DFT results

- Hf4CN3 in R-3m, No. 166: LDA density of states within about 0.4 eV of the Fermi level 0.244 states/eV per atom
- Fe2P-type dipalladium silicide: PBEsol density of states within about 0.4 eV of the Fermi level 0.205 states/eV per atom
- NbWS2Se2 in P-6m2, No. 187, P_S, doped with 12.5% phosphorus: PBE+D3(BJ) density of states within about 0.4 eV of the Fermi level 0.472 states/eV per atom
- Si3CGe2 in P3m1, No. 156, neutral V_Ge (site 2 of 2), 24-atom simulation cell: RPBE density of states within about 0.4 eV of the Fermi level 0.237 states/eV per atom